Computed values

Formula & System & Method & Remark & Result \\
\hline
α-quartz SiO$_2$(0001) surface with 9.7 geminal OH groups per nm² & etch step (*O)2SiF2 + PF3(g) → (*O)SiF3 + *OPF2 (PF3 breaking the Si-O back bond), 1.44 nm² cell & HSE06-D3(BJ)//r2SCAN+rVV10 with a ωB97M-V cluster correction & r2SCAN+rVV10 missed its lab check on barriers & activation barrier (from the adsorbed state) 3.23 eV; transition-state energy (relative to the separated reactants) 3.00 eV; reverse barrier 1.23 eV; overall barrier (largest rise from any state to a later one) 3.23 eV \\
(001)-(2×1) surface of Si, clean away from the reaction site & reaction BCl* → B* + Cl* (decomposition of an adsorbed fragment; the group's Cl moves to a surface Si atom that is bonded to its site) bridging neighbouring atoms of two dimers in one row (Si and Si), 2.36 nm² cell & RPBE//r2SCAN+rVV10 & r2SCAN+rVV10 missed its lab check on barriers; a state with two lone dangling bonds may have a lower, spin-polarized form; the surface rearranged as it relaxed & activation barrier 1.07 eV; reverse barrier 1.13 eV \\
otherwise H-terminated Si(001)-(2×1) & reaction Si2H6(g) → SiH3* + SiH3* (dissociative adsorption; SiH3 goes to the Si atom and SiH3 to the Ge atom) at the two atoms of one dimer (bare Si and bare Ge), 2.36 nm² cell & RPBE//r2SCAN+rVV10 & r2SCAN+rVV10 missed its lab check on barriers & activation barrier (from the adsorbed state) 0.82 eV; transition-state energy (relative to the separated reactants) 1.07 eV; reverse barrier 2.61 eV; overall barrier (largest rise from any state to a later one) 1.07 eV \\
Cu2O(100) with 5.6 bridging OH per nm² (a model of copper's native oxide) & reaction [C4H9O3P]H* + Ru(EtCp)2 → [C4H9O3P]Ru(EtCp)* + EtCpH (Ru(EtCp)2 = bis(ethylcyclopentadienyl)ruthenium) at a full inhibitor layer of butylphosphonic acid (bound by BuPO3H2 + OH* → PC4H10O3* + H2O; 5.6 per nm²), 1.43 nm² cell & r2SCAN+rVV10 & not checked against measurements; a surface atom is drawn up, over an unknown barrier; crowded by its periodic images; from a constrained structure, not a true saddle & activation barrier (from the adsorbed state) 8.52 eV \\
amorphous Al$_2$O$_3$ with 7.2 OH/nm² & reaction C3H7Cl2Si* + H* → C3H8 + Cl2Si* at a full inhibitor layer of trichloro(propyl)silane (bound by Si(nPr)Cl3 + H* → SiC3H7Cl2* + HCl; 2.7 per nm²), 1.11 nm² cell & HSE06-D3(BJ)//r2SCAN+rVV10 & r2SCAN+rVV10 missed its lab check on layers' densities and losses; a lower path may exist; one patch of a glass that a learned potential made; the saddle may be that of another motion; the slab has a lower form & activation barrier 2.46 eV \\
β-Si$_3$N$_4$(0001) (NH$_2$: 6.0/nm², NH: 6.0/nm²) & reaction N-H* + SiHCl3 → N-SiCl3* + H2 (first ligand exchange), 1.50 nm² cell & HSE06-D3(BJ)//r2SCAN+rVV10 with a ωB97M-V cluster correction & r2SCAN+rVV10 missed its lab check on barriers & activation barrier (from the adsorbed state) 1.48 eV; transition-state energy (relative to the separated reactants) 0.76 eV; reverse barrier (from the adsorbed products) 2.00 eV; overall barrier (largest rise from any state to a later one, desorption included) 1.48 eV \\
H-terminated Si(001)-(2×1) apart from the reaction site, with one subsurface Sb atom directly below the reaction site & reaction SiHCl3(g) → SiHCl2* + Cl* (dissociative adsorption) at the two atoms of one dimer (bare Si and bare Si), 2.36 nm² cell & HSE06-D3(BJ)//r2SCAN+rVV10 & r2SCAN+rVV10 missed its lab check on barriers; a lower path may exist & activation barrier (from the adsorbed state) 0.29 eV; transition-state energy (relative to the separated reactants) -0.28 eV; reverse barrier 1.34 eV; overall barrier (largest rise from any state to a later one) 0.29 eV \\
HfO$_2$(001) in the monoclinic phase, hydroxylated with 7.6 bridge-site OH per nm² & etch step *Hf + *OH + HF(g) + H2O(g) → *Hf-F + H2O(g) + H2O(g) (HF turning OH into H2O, with H2O as the proton's relay), 1.06 nm² cell & rev-vdW-DF2//r2SCAN+rVV10 & not checked against measurements; a lower path may exist; the barrier may be largely the molecule's release from another site & activation barrier (from the adsorbed state) 0.10 eV; transition-state energy (relative to the separated reactants) -1.37 eV; reverse barrier (from the adsorbed products) 0.20 eV \\
SH/H-terminated Ge(100)-(2×1), one of each per dimer, with all SH groups on the same side of the dimer row & reaction S-H* + HfCl4 → S-HfCl3* + HCl (first ligand exchange), 1.28 nm² cell & r2SCAN+rVV10 & this method missed its lab check on barriers; no saddle was found & activation barrier (from the adsorbed state) 1.06 eV; overall barrier (largest rise from any state to a later one, desorption included) 1.06 eV \\